Calculated properties

Crystal & Space group & Case & Method & Remark & Result \\
\hline
aluminum antimonide & P6₃/mmc, No. 194 & biaxially strained by -1% in the (0001) plane & DFT-PBEsol & - & electronic DOS in a window of about ±0.2 eV centered on the Fermi energy 0.383 states/eV per atom; mean magnitude of the group velocity on the Fermi surface 7.662 10⁵ m/s; mean in-plane normal stress in the tension-positive convention -0.448 GPa \\
InAg₂PdCo & P3m1, No. 156 & biaxially strained by +2.4% in the (0001) plane & DFT-PBEsol & without LO-TO splitting & ω_max(Γ) 188 cm⁻¹ \\